Computed values

Crystal  Space group  System  Method  Remark  Result
NiMnTi2N4  Pmm2, No. 25  -  r²SCAN  -  magnetization M 0.00 μ_B/atom
(112)-oriented HfFeP surface  Pnma, No. 62  no spin  PBEsol  -  surface energy per unit area 2.39 J m-2
Nb2V4InSn  Amm2  -  r²SCAN  -  volume per atom 16.9 A^3/atom
MnVO4  Cm  -  r²SCAN+U  -  site magnetic moment (max.) 3.37 Bohr magnetons; saturation magnetisation μ_0M_s 0.00 T; energy of the lowest non-ferromagnetic order relative to the ferromagnetic state -1 meV per magnetic atom
TiCu3Si3  P-1, No. 2  -  r²SCAN  -  enthalpy of formation -0.25 eV atom⁻¹
Y2ScO3N  R3m  (0001) surface  r²SCAN  may be polar  surface energy per unit area 1.37 J m-2
YTi3O6  Ia-3, No. 206  -  r²SCAN+U  -  enthalpy of formation -3.30 eV atom⁻¹
Bi3NiO6  P-1, No. 2  -  r²SCAN+U+rVV10  -  volume per atom 14.4 A^3/atom